{"formula": "amorphous Al2O3 with a surface OH density of 7.2 nm⁻²", "case": "C atom (in a molecule with no bond to the surface; bonded to H, 2 C and Pt; one of 4 alike) of intact adsorbed Pt(MeCp)Me3, coverage 0.90 per nm²", "xc": "r²SCAN on r²SCAN+rVV10 geometries", "remark": "one small patch, and a learned potential made the glass; the surface is metastable, as it has a lower form", "Bader effective charge of carbon in the ground state [e]": -0.15, "Bader charge on C in the core-hole state, including the charge of the hole [e]": -1.23, "screening electrons gained by the adsorbate with the core hole (Bader count, which overstates charge transfer)": 0.06, "range (max − min) of C 1s shifts over like atoms in the initial-state approximation [eV]": 0.42}
{"formula": "GaN", "case": "In(Ga)–B(Ga) pair, charge 0, atom: N with 1 B at 1.62 Å, 2 Ga at 1.98 to 1.99 Å and 1 In at 2.14 Å, 1.6 Å from the defect", "xc": "DFT-r2SCAN", "ground-state partial charge on nitrogen from Bader analysis [e]": -1.73, "Δq_Bader(N) relative to the pristine bulk [e]": -0.12}
{"formula": "N2H4* dissociation to NH2NH* and H* on the Rh(111) surface at a Cp precoverage of 1.3 nm⁻²", "case": "1.57 nm² cell", "xc": "RPBE//rev-vdW-DF2", "remark": "not checked against measurements", "surface reaction energy ΔE, each adsorbate in its own cell [eV]": -0.29}
{"formula": "Si", "case": "Se(Si)–Au(Si) pair, in its lowest form at each charge", "xc": "DFT-HSE06", "lowest eigenvalue of the elastic dipole tensor in charge state 0 (positive for lattice expansion) [eV]": -0.4, "intermediate principal elastic dipole component, charge 0 (sign convention: positive = expansive) [eV]": 7.2, "elastic dipole tensor, max. principal value (q = 0, > 0 for expansion) [eV]": 8.5}
{"formula": "reaction MoH2(cyclo[CCHCHCHCH])(Cp)* → MoH2(Cp)* + cyclo[CCHCHCHCH]* on Mo(110)", "xc": "harmonic transition-state theory on RPBE//rev-vdW-DF2", "remark": "an adsorbate's ring lies on the surface, and has nearly left its metal", "log10 of the forward rate constant in s⁻¹ at 200 °C": 4.7, "log10 of the forward rate constant in s⁻¹ at 300 °C": 6.1, "log10 of the forward rate constant in s⁻¹ at 400 °C": 7.1}
{"formula": "monoclinic HfO2", "sg": "P21/c", "case": "C on O's site next to interstitial Cu, charge 0, spin 1/2, on the O site with 4 Hf at a mean 2.20 Å, about C1 symmetry, nucleus: C with 1 Cu at 1.87 Å and 4 Hf at 2.20 to 2.33 Å, part of the defect and with the most spin", "xc": "r²SCAN on HSE06 geometries", "remark": "in a test radical the isotropic part was over 25% off the all-electron value", "carbon-13 contact hyperfine coupling [MHz]": 85.2, "¹³C anisotropic hyperfine parameter b (A∥ = a + 2b) [MHz]": 54.2}
{"formula": "SiHCl3* → SiHCl2* + Cl* on Ru/Si-terminated CsCl-type RuSi(110) with 12.3 O/nm² preadsorbed", "case": "0.97 nm² cell", "xc": "harmonic transition-state theory on optB88-vdW//rev-vdW-DF2", "remark": "the same calculation in rev-vdW-DF2 missed its lab check on clean surfaces' barriers; the layer has a lower arrangement that the search missed; the barrier may be too high, as the path starts above the reactants' lowest state; the surface itself rearranges; counts from the reactant's rearranged layer; the top may be too high, as its layer is in a higher form than the reactant's; the search may have missed a lower arrangement of the layer; may include a further rebuilding of the surface", "log10 of the reactive sticking coefficient at 300 °C, neglecting site blocking by the layer": -25.9}
{"formula": "bare α-quartz SiO2(0001) reconstructed with surface Si-O-Si bridges", "case": "band of the antisymmetric Si-O stretch of O bonded to two Si (one mode per cell) at the reacting site after the step SiMe3(NMe2) → SiMe3* + NMe2*, 1.4 nm² cell", "xc": "DFT-PBEsol", "remark": "not checked against measurements; the product may have lower forms; rough, from few k-points", "integrated IR absorption intensity per cell, summed over both in-plane polarisations [km/mol]": 240}